DFT results

We ran WC on La8Au6LiCu (Fmm2) (remark: doubtful: it includes the strain energy of another functional's geometry) and found that its energy of mixing ΔE$_{mix}$ (reference states: La$_{4}$Au$_{3}$Cu and La$_{4}$Au$_{3}$Li, both in space group Pmm2) is -0.464 meV atom⁻¹.